Simulation summary

According to r²SCAN, Zr2Fe3Ni [No. 166] has a d_NN(Fe–Fe) of 2.47 angstrom, a shortest Fe–Ni distance of 2.51 angstrom and a shortest Zr–Ni distance of 2.90 angstrom.